crystal	symmetry	functional	theoretical E_gap [eV]
Cd₂HgS₂Se	Imm2	HSE06@PBE	1.13
ordered Mg₀.₅Hg₀.₅Br₂	P4̄m2	LDA+SOC	1.67